Simulation summary

| crystal | space group | system | method | remark | result |
|---|---|---|---|---|---|
| monoclinic HfO$_{2}$ | P2$_{1}$/c | Ni substitutional on Hf (Ni$_{\mathrm{Hf}}$), charge +1, spin 1/2, about C1 symmetry, nucleus: O with 1 Ni at 1.85 Å and 2 Hf at 2.10 to 2.14 Å, 2.55 Å from the atom with the most spin | r²SCAN on HSE06 geometries | a lower, rearranged state exists; the ground state is unsure; in a test radical the isotropic part was over 25% off the all-electron value | ¹⁷O isotropic hyperfine coupling constant -10.9 MHz; b(¹⁷O) in A∥ = a + 2b -9.33 MHz |
| alpha-quartz SiO$_{2}$ | P3$_{2}$21 | Al–Cu defect pair (Al$_{\mathrm{Si}}$–Cu$_{\mathrm{i}}$), charge -1, spin 1/2, about C2 symmetry, nucleus: O with 2 Si at 1.60 to 1.72 Å, 2.54 Å from the atom with the most spin, mean of 2 alike | r²SCAN on HSE06 geometries | this charge is never the stable one; in a test radical the isotropic part was over 25% off the all-electron value | ¹⁷O isotropic hyperfine coupling constant -120 MHz; b(¹⁷O) in A∥ = a + 2b -24.6 MHz |
| α-Al2O3 | R-3c | N on O's site next to interstitial H, charge -1, spin 1/2, about C1 symmetry, nucleus: O with 4 Al at 1.86 to 1.97 Å and 1 H at 2.02 Å, 2.02 Å from the atom with the most spin | DD-PBE0 on HSE06 geometries | this charge is never the stable one | ¹⁷O isotropic hyperfine coupling constant -42.5 MHz; b(¹⁷O) in A∥ = a + 2b -9.33 MHz; ¹⁷O NQCC 2.26 MHz; atomic spin population (Voronoi partitioning) 0.051 electrons |
| InGaZnO4 | P2/m | Cr on Ga's site, Ga and Zn ordered in rows, charge +2, spin 1/2, about Cs symmetry, nucleus: O with 1 Cr at 1.63 Å and 2 Zn at 2.16 Å, 1.63 Å from the atom with the most spin | PBEsol on HSE06 geometries | - | ¹⁷O isotropic hyperfine coupling constant 2.89 MHz; b(¹⁷O) in A∥ = a + 2b 3.60 MHz; ¹⁷O NQCC -1.34 MHz; atomic spin population (Voronoi partitioning) -0.053 electrons |
| wurtzite ZnO | P63mc | vacancy of Zn next to interstitial H, charge 0, spin 1/2, about C1 symmetry, nucleus: O with 4 Zn at 1.96 to 1.99 Å, 3.03 Å from the atom with the most spin | DD-PBE0 on HSE06 geometries | - | ¹⁷O isotropic hyperfine coupling constant -2.99 MHz; b(¹⁷O) in A∥ = a + 2b -5.71 MHz; ¹⁷O NQCC -0.60 MHz; atomic spin population (Voronoi partitioning) 0.030 electrons |